First-principles data

formula, symmetry, system, theory, remark, formation energy [eV per atom], experiment
Bi2Sb2Se3Te3, "Cm, monoclinic", -, PBE+D3(BJ), -, -0.24, -
HfSSe, -, atomically thin sheet, DFT-PBE, -, -1.46, -
Cs2LiLaI6, Fm-3m, -, DFT-r2SCAN, -, -1.86, -
Mo2Ta2GeSi7, "Imm2, orthorhombic", -, r2SCAN+rVV10, doubtful: it includes the strain energy of another functional's geometry, -0.38, -
IrTiO4, "Cmmm, orthorhombic", -, DFT-PBEsol, -, -1.94, -
HgAgO, F-43m, -, SevenNet-0 (machine-learned potential), -, 0.09, -
MoTa4C5, "R-3m, rhombohedral", -, r2SCAN+rVV10, doubtful: it includes the strain energy of another functional's geometry, -0.56, -
SiGe, "P3m1, trigonal", -, DFT (LDA), -, 0.02, -
AlAg2Li, "P4/mmm, tetragonal", -, MACE-MPA-0 (machine-learned potential), -, -0.19, -
CuNbO3, R-3, -, DFT-PBE, doubtful: it includes the strain energy of another functional's geometry, -1.88, -
vacancy-ordered double perovskite rubidium hexaiodopalladate, -, -, DFT-r2SCAN, -, -1.05, -
NiZr2Si4, "Cmcm, orthorhombic", -, DFT-PBE, -, -0.68, -
NbV3O8, Cm, -, DFT-PBE, doubtful: it includes the strain energy of another functional's geometry, -2.45, -
Nb2O5, Pmmn, -, DFT-PBE, -, -2.71, "Nb2O5 (phase not stated): formation enthalpy = -1905 kJ/mol, or -2.821 eV/atom (298 K)"
GaB2Sb2P, "Amm2, orthorhombic", -, rVV10, -, 0.64, -
PbCdSSe, Pmm2, -, DFT-PBEsol, -, -0.45, -
RuNb, "Cmmm, orthorhombic", -, DFT-PBE, -, -0.07, -
Mo2HfN3, "Immm, orthorhombic", -, r2SCAN+rVV10, doubtful: it includes the strain energy of another functional's geometry, -0.92, -
Ag4OI2, "I4/mmm, tetragonal", -, DFT-PBE, doubtful: it includes the strain energy of another functional's geometry, -0.10, -
BaLi4N2, "I41/amd, tetragonal", -, DFT-PBEsol, -, -0.47, -
CoFe3B4, "Pm, monoclinic", -, DFT-r2SCAN, -, -0.23, -
Pb2SeTe, "P3m1, trigonal", -, PET-OMat-S (machine-learned potential), -, -0.39, -
Sc4Y3N7, Cm, -, PET-OMat-S (machine-learned potential), -, -1.83, -
AlLa3, "Pm-3m, cubic", -, DFT (LDA), -, -0.20, -
TaZnLaSrO6, "F-43m, cubic", -, DFT-r2SCAN, doubtful: it includes the strain energy of another functional's geometry, -3.01, -
MoWS2Se2, "P-6m2, hexagonal", -, DFT (LDA), doubtful: it includes the strain energy of another functional's geometry, -0.86, -
ReTiS3Se, "P3m1, trigonal", -, MACE-MPA-0 (machine-learned potential), doubtful: it includes the strain energy of another functional's geometry, -0.65, -
TiHfSr2O6, "P4/mmm, tetragonal", -, DFT-PBE, -, -3.36, -
SnCo3V3GeSi2, "Pm, monoclinic", -, DFT-PBEsol, -, -0.32, -
LaAuAl3, I4mm, -, RPBE, doubtful: it includes the strain energy of another functional's geometry, -0.66, -
Ni6PtFe, "P4/mmm, tetragonal", -, WC, doubtful: it includes the strain energy of another functional's geometry, -0.06, -
Al5PAs3Sb, Cm, -, DFT-r2SCAN, -, -0.55, -